## tetragonal strontium hafnate, La replacing Sr, 1 of 6 replaced
DFT-LDA results
remark: doubtful: it includes the strain energy of another functional's geometry
energy of substitution: 1.01 eV

## hP12-WB2 (space group P63/mmc), P substituting for B (site 3 of 3), 1 in 32
GGA-PBEsol results
energy of substitution: 4.51 eV

## HfSiN<sub>2</sub>O (space group P2<sub>1</sub>, No. 4), In replacing Si, 1 of 6 replaced
r²SCAN results
energy of substitution: 5.76 eV

## NbWSe2Te2 (space group P-6m2), Sb substituting for W, 1 in 4
rev-vdW-DF2 results
energy of substitution: 2.05 eV